SmNiB4 (I4/mmm): theory against experiment

Lattice constant a
- experiment: 7.627 Å (298 K)
- calculated, DFT-PBE: 7.615 Å

Lattice constant c
- experiment: 8.601 Å (298 K)
- calculated, DFT-PBE: 8.586 Å